At the PBE0-D3(BJ)//ωB97X-D3(BJ) level, the vapor-phase ligand metathesis of RuOF4 with AlI3 giving RuOF3I and AlFI2 (remark: not checked against measurements) shows an enthalpy change from reactants to products at 298 K of -105.5 kJ mol⁻¹.
According to ωB97M-V//ωB97X-D3(BJ), the gas-phase protolysis Co(tmeda)Cl2 + (CH3)2NNH2 → Co(CH3N(CH3)NH)(tmeda)Cl + HCl (tmeda: tetramethylethylenediamine) (remark: this method missed its lab check on transition metals' reaction enthalpies) has an enthalpy change from reactants to products at 298 K of 114.0 kJ mol⁻¹, a free enthalpy of reaction Δ_rG at 100 °C and 1 bar of 127.5 kJ mol⁻¹, a free enthalpy of reaction Δ_rG at 200 °C and 1 bar of 131.6 kJ mol⁻¹, a free enthalpy of reaction Δ_rG at 300 °C and 1 bar of 135.6 kJ mol⁻¹ and a free enthalpy of reaction Δ_rG at 400 °C and 1 bar of 139.6 kJ mol⁻¹.
At the CCSD(T)//ωB97X-D3(BJ) level, the O-atom transfer RhH(CO)3(g) + N2O(g) → RhH(O)(CO)3(g) + N2(g) (remark: the same calculation in ωB97M-V missed its lab check on transition metals' reaction enthalpies; a species has a lower, rearranged form) shows an enthalpy change from reactants to products at 298 K of -35.5 kJ mol⁻¹.
At the PW6B95-D3(BJ)//ωB97X-D3(BJ) level, the gas-phase abstraction Mo((CH3)3CN)2Cl2 + CH3 → Mo(CH3C(CH2)(CH3)N)((CH3)3CN)Cl2 + CH4 (remark: the same calculation in ωB97M-V missed its lab check on transition metals' reaction enthalpies; a species has a lower, rearranged form) shows an enthalpy change from reactants to products at 298 K of -13.9 kJ mol⁻¹.
According to CCSD(T)//ωB97X-D3(BJ), the homogeneous gas reaction B(CH3)3 + CF3 → B(CH2)(CH3)2 + CHF3 (abstraction route) has an enthalpy change from reactants to products at 298 K of -46.5 kJ mol⁻¹.
According to r²SCAN-D4//ωB97X-D3(BJ), the gas-phase reaction Nb(CH3O)Cl4 + CH3OH → Nb(CH3O)2Cl3 + HCl (remark: the same calculation in ωB97M-V missed its lab check on transition metals' reaction enthalpies) has an enthalpy change from reactants to products at 298 K of -29.3 kJ mol⁻¹.
At the CCSD(T)//ωB97X-D3(BJ) level, the gas-phase oxidative addition RhCp(CO) + HF → RhHCpF(CO) (remark: the same calculation in ωB97M-V missed its lab check on transition metals' reaction enthalpies) shows an enthalpy change from reactants to products at 298 K of -61.9 kJ mol⁻¹.
According to ωB97M-V//ωB97X-D3(BJ), the gas-phase oxidative addition of SiH2Cl2 to the Ir amidinate Ir(Me-amd)(CO)2 to give Ir(Me-amd)(SiH2Cl)Cl(CO)2 (Me-amd: N,N'-dimethylacetamidinate) (remark: this method missed its lab check on transition metals' reaction enthalpies; the path may end in a higher isomer of the product) has an enthalpy change from reactants to products at 298 K of -48.6 kJ mol⁻¹, a free enthalpy of reaction Δ_rG at 100 °C and 1 bar of 21.6 kJ mol⁻¹, a free enthalpy of reaction Δ_rG at 200 °C and 1 bar of 40.6 kJ mol⁻¹, a free enthalpy of reaction Δ_rG at 300 °C and 1 bar of 59.4 kJ mol⁻¹ and a free enthalpy of reaction Δ_rG at 400 °C and 1 bar of 78.0 kJ mol⁻¹.
According to PBE0-D3(BJ)//ωB97X-D3(BJ), the gas-phase ligand exchange Zn(C2H5)2 + Al(N(CH3)2)3 → Zn(N(CH3)2)(C2H5) + Al(N(CH3)2)2(C2H5) (remark: not checked against measurements) has an enthalpy change from reactants to products at 298 K of 47.4 kJ mol⁻¹.
According to PW6B95-D3(BJ)//ωB97X-D3(BJ), the vapor-phase ligand metathesis of Ti(CH3)3Br with Al(CH3)3 giving Ti(CH3)4 and Al(CH3)2Br (remark: not checked against measurements) has an enthalpy change from reactants to products at 298 K of 32.8 kJ mol⁻¹.
At the r²SCAN-D4//ωB97X-D3(BJ) level, the vapor-phase ligand metathesis of MoCl5 with In(CH3)3 giving Mo(CH3)Cl4 and In(CH3)2Cl (remark: not checked against measurements) shows an enthalpy change from reactants to products at 298 K of -77.8 kJ mol⁻¹.
At the ωB97M-V//ωB97X-D3(BJ) level, the gas-phase abstraction RuCl4 + CH3 → RuCl3 + CH3Cl (remark: this method missed its lab check on transition metals' reaction enthalpies; a ground state's spin is unsure) shows an enthalpy change from reactants to products at 298 K of -125.0 kJ mol⁻¹, a free enthalpy of reaction Δ_rG at 100 °C and 1 bar of -136.2 kJ mol⁻¹, a free enthalpy of reaction Δ_rG at 200 °C and 1 bar of -139.1 kJ mol⁻¹, a free enthalpy of reaction Δ_rG at 300 °C and 1 bar of -141.6 kJ mol⁻¹ and a free enthalpy of reaction Δ_rG at 400 °C and 1 bar of -144.0 kJ mol⁻¹.
According to CCSD(T)//ωB97X-D3(BJ), the gas-phase reaction AlH(CH3)2 + CH3CH2OH → AlH(CH3CH2O)(CH3) + CH4 has an enthalpy change from reactants to products at 298 K of -148.0 kJ mol⁻¹.
At the PBE0-D3(BJ)//ωB97X-D3(BJ) level, the gas-phase reaction Hf(CH3)2Cp2 + Si(OH)3(Si(OH)3) → Hf(Si(OH)3)(CH3)2Cp + Si(OH)3(cyclo[CHCHCHCHCH]) (second reactant: a molecular model of an oxygen vacancy, which is an Si-Si bond; surface modeled: silica) (remark: not checked against measurements; the new group bends back onto the metal, which a surface may not allow) shows an enthalpy change from reactants to products at 298 K of 158.3 kJ mol⁻¹.
According to r²SCAN-D4//ωB97X-D3(BJ), the vapor-phase ligand metathesis of ScH2Br with SiH4 giving ScH3 and SiH3Br (remark: not checked against measurements) has an enthalpy change from reactants to products at 298 K of 154.2 kJ mol⁻¹.
At the r²SCAN-D4//ωB97X-D3(BJ) level, gas-phase Cu(acac)2 + Cl -> Cu(CH3C(O)CHC(CH2)O)(acac) + HCl (acac: acetylacetonate) (remark: the same calculation in ωB97M-V missed its lab check on transition metals' reaction enthalpies) shows an enthalpy change from reactants to products at 298 K of -55.7 kJ mol⁻¹.
At the ωB97M-V//ωB97X-D3(BJ) level, the gas-phase abstraction Ir(acac)(CO)2 + F → Ir(CH3C(O)CHC(CH2)O)(CO)2 + HF (acac: acetylacetonate) (remark: this method missed its lab check on transition metals' reaction enthalpies) shows an enthalpy change from reactants to products at 298 K of -165.6 kJ mol⁻¹, a free enthalpy of reaction Δ_rG at 100 °C and 1 bar of -172.3 kJ mol⁻¹, a free enthalpy of reaction Δ_rG at 200 °C and 1 bar of -174.5 kJ mol⁻¹, a free enthalpy of reaction Δ_rG at 300 °C and 1 bar of -176.9 kJ mol⁻¹ and a free enthalpy of reaction Δ_rG at 400 °C and 1 bar of -179.3 kJ mol⁻¹.
According to PBE0-D3(BJ)//ωB97X-D3(BJ), the vapor-phase ligand metathesis of WO2Cl2 with SiH(CH3)3 giving WH(O)2Cl and SiCl(CH3)3 (remark: not checked against measurements) has an enthalpy change from reactants to products at 298 K of 15.5 kJ mol⁻¹.
At the CCSD(T)//ωB97X-D3(BJ) level, the gas-phase protolysis MoCl4 + H2O2 → Mo(OOH)Cl3 + HCl (remark: the same calculation in ωB97M-V missed its lab check on transition metals' reaction enthalpies) shows an enthalpy change from reactants to products at 298 K of -8.9 kJ mol⁻¹.
At the PBE0-D3(BJ)//ωB97X-D3(BJ) level, the gas-phase ligand exchange MoI4 + SiCl4 → MoClI3 + SiCl3I (remark: not checked against measurements) shows an enthalpy change from reactants to products at 298 K of 26.8 kJ mol⁻¹.
At the r²SCAN-D4//ωB97X-D3(BJ) level, the homogeneous gas-phase silylation step MoO2I2 + Si2Cl6 → MoO2(SiCl3)I + SiCl3I (remark: not checked against measurements; a species has a lower, rearranged form) shows an enthalpy change from reactants to products at 298 K of 58.0 kJ mol⁻¹.
At the r²SCAN-D4//ωB97X-D3(BJ) level, BCl3 + GeH2 → BCl2GeH2Cl (insertion, gas phase) shows an enthalpy change from reactants to products at 298 K of -159.9 kJ mol⁻¹.
At the r²SCAN-D4//ωB97X-D3(BJ) level, the gas-phase ligand exchange WHBr4 + AlH3 → WH2Br3 + AlH2Br (remark: not checked against measurements; strong spin-orbit coupling is left out) shows an enthalpy change from reactants to products at 298 K of -73.8 kJ mol⁻¹.
At the PBE0-D3(BJ)//ωB97X-D3(BJ) level, the gas-phase ligand exchange ScCl3 + BBr3 → ScBrCl2 + BBr2Cl (remark: not checked against measurements) shows an enthalpy change from reactants to products at 298 K of -12.0 kJ mol⁻¹.